Computed values

m-HfO₂, point defect Rhᵢ, net spin 1 μB at charge 0 and 0 μB at charge -1; HSE (remark: one charge is never the lowest (negative U); one vibration describes it poorly; the host also self-traps holes; such barriers missed their lab check, and real ones can be far lower); Marcus barrier for hole capture in charge state -1: 1.00 eV
InGaZnO₄ [P2/m], point defect Zn_In, with its cations ordered, on the In site with 6 O neighbours at a mean 2.19 Å, net spin 2 μB at charge +1 and 1 μB at charge 0; HSE (remark: from an extrapolated curve; such barriers missed their lab check, and real ones can be far lower); Marcus activation energy for electron capture by the defect in charge state +1: 2.22 eV; Marcus barrier for hole capture in charge state 0: 0.09 eV
alpha-quartz SiO2 [P3221], Bi on Si's site, net spin 1 μB at charge 0 and 0 μB at charge -1; HISS (remark: one vibration describes it poorly; such barriers missed their lab check, and real ones can be far lower); Marcus barrier for hole capture in charge state -1: 0.94 eV
alpha-GaN, V_Ga–Mn_Ga pair, net spin 1 μB at charge +2 and 2 μB at charge +1; r²SCAN (remark: the spin is unsure; may be a broken-symmetry spin state; other motions may carry the capture; such barriers missed their lab check, and real ones can be far lower); Marcus activation energy for electron capture by the defect in charge state +2: 2.03 eV
c-In₂O₃, Hᵢ–V_O pair, net spin 1 μB at charge +2 and 0 μB at charge +1, in a metastable form at charge +2; HISS (remark: one charge is never the lowest (negative U); the pair isn't bound at some charges; one vibration describes it poorly; from an extrapolated curve; such barriers missed their lab check, and real ones can be far lower); Marcus activation energy for electron capture by the defect in charge state +2: 0.04 eV
c-Si, point defect Pt_Si, net spin 0 μB at charge 0 and 1 μB at charge -1; DD-r2SCAN (remark: the spin is unsure; the carrier changes its orbital on the way; such barriers missed their lab check, and real ones can be far lower); Marcus activation energy for electron capture by the defect in charge state 0: 0.05 eV
β-Si₃N₄ [P6₃/m], point defect Agᵢ, net spin 0 μB at charge -1 and 1 μB at charge -2; HSE (remark: one charge is never the lowest (negative U); from an extrapolated curve; such barriers missed their lab check, and real ones can be far lower); Marcus activation energy for electron capture by the defect in charge state -1: 0.30 eV; Marcus barrier for hole capture in charge state -2: 1.51 eV
diamond-cubic Ge, point defect Fe_Ge, net spin 2 μB at charge 0 and 3 μB at charge -1, in a metastable form at charge -1; HISS (remark: the spin is unsure; may be a broken-symmetry spin state; other motions may carry the capture; the carrier changes its orbital on the way; such barriers missed their lab check, and real ones can be far lower); Marcus barrier for hole capture in charge state -1: 0.10 eV
beta-Ga₂O₃, point defect W_Ga, on the Ga site with 6 O neighbours at a mean 2.00 Å, net spin 0 μB at charge +3 and 1 μB at charge +2; HISS (remark: such barriers missed their lab check, and real ones can be far lower); Marcus activation energy for electron capture by the defect in charge state +3: 0.63 eV
sinoite (Si₂N₂O), point defect Zn_Si, net spin 2 μB at charge 0 and 1 μB at charge -1, in a metastable form at charge -1; HSE (remark: the carrier changes its orbital on the way; such barriers missed their lab check, and real ones can be far lower); Marcus barrier for hole capture in charge state -1: 0.06 eV
4H-SiC [P63mc], interstitial Ta, net spin 1 μB at charge +2 and 0 μB at charge +1; DD-r2SCAN (remark: such barriers missed their lab check, and real ones can be far lower); Marcus activation energy for electron capture by the defect in charge state +2: 1.40 eV; Marcus barrier for hole capture in charge state +1: 1.61 eV
monoclinic ZrO2 [P21/c], S on O's site, on the O site with 3 Zr neighbours at a mean 2.09 Å, net spin 0 μB at charge +6 and 1 μB at charge +5, in a metastable form at charge +6; HISS (remark: it has rearranged away from the named sites; one charge is never the lowest (negative U); an unsure charge correction; other motions may carry the capture; the carrier moves to other atoms on the way, and a lower barrier may exist; one vibration describes it poorly; such barriers missed their lab check, and real ones can be far lower); Marcus activation energy for electron capture by the defect in charge state +6: 0.01 eV